DFT results

Q: What does PBE0-D3(BJ)/SMD//B3LYP-D4 give for the aqueous cleavage of the Si-O bond of Si(OPO(OH)2)(OSiH3)2-OSiH3 (a cluster model of SiO2) by OH⁻ (3 extra explicit H2O, [etchant] = 1 M, associative pathway) (remark: this method missed its lab check; the change with temperature is unreliable)?
A: The common logarithm of the transition-state theory (TST) rate per bond per second in 1 molar etchant at 80 °C is 6.1.

Task: estimate the r²SCAN result for an In atom (bonded to 4 O; to 5 O without the defect; 3.66 Å from the defect) at interstitial H (charge -1; as H on metal; nearest metals Ga at 1.6 Å, Zn at 1.9 Å, Ga at 2.5 Å, Zn at 3.2 Å and Zn at 3.5 Å) in amorphous In-Ga-Zn oxide (In:Ga:Zn = 1:3:6) (remark: not checked against measurements; a learned potential made the glass; usually not the lowest form at this charge; without the cell's charged background, about 0.2 eV higher per unit of positive charge; with the core hole its sign may differ).
Answer: initial-state indium 1s core-electron binding energy minus its mean value in the film without defects 0.32 eV and initial-state In 1s core-level binding energy shift relative to the same atom in the defect-free structure 0.03 eV

Task: estimate the PBE0-D3(BJ)//ωB97X-D3(BJ) result for the gas-phase dissociative electron attachment e⁻ + GaMe(O2CH) → Ga(O2CH) + CH3⁻ (remark: not checked against measurements).
Answer: thermochemical threshold at 0 K 1.15 eV

Q: What does RPBE at r²SCAN's lattice give for F substituting for O (F_O) in hafnon (HfSiO4) (charge +1, Cs symmetry, local vibrational mode: the only one, mainly a stretch of Si-F, in a phonon gap) (remark: its lab check passed, but had no case like this; may lie within the host's longitudinal optical band)?
A: The vibrational frequency in the harmonic approximation is 691 cm-1.

Task: estimate the ωB97M(2)//PBE0-D3(BJ) result for the gas-phase reaction GaMe3(thf) → GaMe3 + THF (thf: tetrahydrofuran) (remark: this method missed its lab check).
Answer: ΔH_diss(298 K) of the bond 62.5 kJ/mol

Q: What does r²SCAN give for layered hexagonal phase of AlN with a lutetium cation fraction of 33.3%, constrained to stay flat (on a wurtzite-phase (0001) template at -3% epitaxial strain, single quasirandom Al32Lu16N48 supercell) (remark: not checked against measurements)?
A: The lattice constant a is 3.216 Å and the lattice parameter c is 5.190 Å.

Task: estimate the r²SCAN-D4//ωB97X-D3(BJ) result for gaseous FeCl2(CO)4 (name: tetracarbonyldichloroiron) (remark: not checked against measurements).
Answer: vertical ionisation energy (VIE) 8.86 eV, adiabatic ionization potential 8.89 eV, vertical EA 1.53 eV, adiabatic electron affinity 2.43 eV and first VDE of the corresponding monoanion 3.08 eV

Task: estimate the r²SCAN on r²SCAN+rVV10 geometries result for a C atom (in C7H9Ru; bonded to 3 H and C) of the adsorbed product of the step O-H* + Ru(EtCp)(dmpd) → O-Ru(EtCp)* + Hdmpd (dmpd = 2,4-dimethylpentadienyl) on hydroxylated m-HfO2(-111) with terminal and bridging OH coverages of 2.3 and 2.3 nm⁻² (θ = 0.76 nm⁻²) (remark: the product may have lower forms).
Answer: atoms-in-molecules (AIM) charge on C in the ground state 0.00 e, Bader charge of C with the core hole (hole charge included) -1.13 e and extra electrons in the adsorbate's Bader volumes with the core hole relative to the ground state (overestimate of charge transfer) 0.11

Q: What does CCSD(T)//ωB97X-D3(BJ) give for the gas-phase dissociation AlH3(PH3) → AlH3 + PH3 (remark: not checked against measurements)?
A: The 0 K bond dissociation energy is 0.55 eV.

Q: What does RPBE//rev-vdW-DF2 give for CH2CHCHCH2O(ads) → CH2CHCHCHO(ads) + H(ads) on the Rh(111) surface (remark: not checked against measurements)?
A: The reaction energy with each species adsorbed separately is -0.54 eV.

Task: estimate the r²SCAN result for a Ga atom (neighbours O at 1.82, 1.83 and 1.85 Å; nearest metal Zn at 3.14 Å; 1.9 Å from the defect) at an O vacancy (charge +1; the missing O was bonded to 2 Ga and 1 Zn; nearest metals Ga at 1.8 Å, Ga at 1.9 Å, Zn at 2.6 Å, Ga at 3.5 Å and Ga at 3.8 Å) in amorphous Ga-Zn oxide (Ga:Zn = 1:1) (remark: a learned potential made the glass; this form is never the stable one in HSE06).
Answer: l = 0 component of the spin population in the atom's PAW augmentation sphere 0.035 electrons, p component of the local spin magnetization in the PAW sphere 0.059 electrons and d-projected spin population within the atomic PAW sphere 0.011 electrons

Q: What does transition-state theory on r²SCAN+rVV10 give for the reaction O-H* + Zr(NMe2)4 → O-Zr(NMe2)3* + HNMe2 (Zr(NMe2)4 = tetrakis(dimethylamido)zirconium) at a full inhibitor layer of (dimethylamino)trimethylsilane (bound by SiMe3(NMe2) + H* → SiC3H9* + C2H7N; 3.0 per nm²) on hydroxylated monoclinic ZrO2(-111), with 4.5 bridging OH per nm² (1.33 nm² cell, gas at 10 Pa) (remark: not checked against measurements; a higher saddle may lie on the way; no saddle was found; the products lie above the transition state; with estimated vibrations)?
A: The log10(r_net / s⁻¹) per site at 150 °C, competing reactions neglected is -41.5, the log10(r_net / s⁻¹) per site at 250 °C, competing reactions neglected is -35.0 and the log10(r_net / s⁻¹) per site at 350 °C, competing reactions neglected is -30.5.